First-principles data

According to r²SCAN on r²SCAN+rVV10 geometries, an O atom (bonded to H and P; accepting an H bond from O, donating an H bond to O; one of 2 alike) of intact adsorbed BuPO3H2 on dehydrated amorphous SiO2 surface exposing strained silicon atoms and bearing 1.4 free OH groups per square nanometer (coverage 0.69 per nm²) (remark: one small patch, and a learned potential made the glass; the surface is metastable, as it has a lower form; at best metastable, as a reacted form is lower) has a Bader charge of O (ground state) of -1.48 e, a Bader charge of O (with the core hole, counting its charge) of -0.85 e, an adsorbate's gain of Bader electrons with the core hole (which overstates the charge transfer) of 0.15 and a range of the initial-state O 1s shifts over the like atoms (highest less lowest) of 0.14 eV.